{"formula": "B3P2As", "sg": "P3m1, no. 156", "xc": "hybrid DFT (HSE06)", "theoretical band-gap energy [eV]": 1.79}
{"formula": "C22H8NiO6S12", "sg": "P2_1/c, no. 14", "xc": "HSE06+D3(BJ)", "theoretical band-gap energy [eV]": 0.83}
{"formula": "CsAgPdSe2", "sg": "Imm2, no. 44", "xc": "DFT-PBEsol", "theoretical band-gap energy [eV]": 0.00}
{"formula": "V2MoAl", "sg": "P42/mmc", "case": "-1.5% uniaxial strain along [110], other dimensions held", "xc": "DFT (LDA)", "theoretical band-gap energy [eV]": 0.00}
{"formula": "GeSb4S7", "sg": "P-3m1, no. 164", "xc": "DFT-PBEsol", "theoretical band-gap energy [eV]": 0.36}
{"formula": "LuPt2Ge2", "sg": "I4/mmm, no. 139", "xc": "hybrid DFT (HSE06)", "theoretical band-gap energy [eV]": 0.00}
{"formula": "Hf2FeN", "sg": "R-3m", "xc": "mBEEF", "theoretical band-gap energy [eV]": 0.00}
{"formula": "Bi3SbSe3", "sg": "P2_1/m, no. 11", "xc": "WC", "theoretical band-gap energy [eV]": 0.53}
{"formula": "Zn2Cd3S3Te2", "sg": "R3m, no. 160", "xc": "SCAN0", "theoretical band-gap energy [eV]": 1.54}
{"formula": "In3Se4", "sg": "R-3m, no. 166", "case": "uniaxially strained by -3.6% along [1-100], zero transverse strain", "xc": "r²SCAN+D3(BJ)", "theoretical band-gap energy [eV]": 0.00, "expt.": "In3Se4 (phase not stated): optical gap = 0.55 eV (approximate, self-doped n-type)"}
{"formula": "Pd2NiSn4", "sg": "R-3m, no. 166", "xc": "HISS", "theoretical band-gap energy [eV]": 0.00}
{"formula": "SnPtS3Te", "sg": "P3m1", "case": "+1.6% uniaxial strain along [11-20]", "xc": "hybrid DFT (HSE06)", "theoretical band-gap energy [eV]": 0.00}
{"formula": "MgZnO2", "sg": "I-42d", "case": "+1.5% biaxial strain in the (001) plane", "xc": "DFT (LDA)", "theoretical band-gap energy [eV]": 1.90, "expt.": "Mg0.5Zn0.5O (alloy): band gap = 4.5 eV (film)"}
{"formula": "La3LuBiSb3", "sg": "Amm2, no. 38", "case": "ε_biax = +0.75% in the (001) plane", "xc": "hybrid DFT (HSE06)", "theoretical band-gap energy [eV]": 0.00}
{"formula": "CsKAl2Pb2", "sg": "P4mm", "case": "on the lattice of CsKIn2Pb2", "xc": "hybrid DFT (HSE06)", "theoretical band-gap energy [eV]": 0.00}
{"formula": "CdZn2SeTe2", "sg": "P3m1, no. 156", "case": "under uniaxial strain of +1.5% in the [11-20] direction", "xc": "hybrid DFT (HSE06)", "theoretical band-gap energy [eV]": 0.99}